Within r²SCAN, Pt2MgGa (space group P4/mmm) (constrained to the Pt2AgGa lattice) is found to have an average distance from each atom to its closest neighbor of 2.705 Å and a mean Mg-site bond distance (CN = 12) of 2.863 Å.

ordered GeS1.5Te0.5 (space group Pm) was studied in rVV10, where its formation energy per atom equals -0.18 eV/atom.

Within r²SCAN, Rb2AuBr (space group Fm-3m) is found to have a calculated direct band gap of 3.579 eV.

Within vdW-DF-cx, CuScCl4 (space group I-4) (remark: without LO-TO splitting) is found to have a highest Γ-point phonon frequency of 369 cm-1.

Within AM05, Zr2ReRh (space group P4/mmm) (remark: doubtful) is found to have an avg. Fermi velocity v_F of 4.570 10⁵ m/s.

Mg2Zn3Se4Te (space group Imm2) (8 GPa) was studied in DFT-LDA, where its volume equals 21.8 Å3/atom.

Within GGA-PBEsol, Hf2Ti2CN3 (space group Pmmm) is found to have a calculated energy gap of 0.00 eV.

CsK4CuO2Se (space group P4/mmm) (uniaxial strain ∥ [001]: +0.75%) was studied in r2SCAN+D3(BJ)-ATM, where its calculated direct band gap equals 1.484 eV.